Calculated properties

[r²SCAN+rVV10] monoclinic Cr5Te8 in C2/m: magnitude of the Te spin magnetic moment with spin-orbit coupling = 0.20 μ_B, total spin moment (SOC included) = 14.63 μB per formula unit
[r²SCAN+U] Na4CuTeO6 in C2/c: magnitude of the Cu spin magnetic moment with spin-orbit coupling = 0.66 μ_B, total spin moment (SOC included) = 1.00 μB per formula unit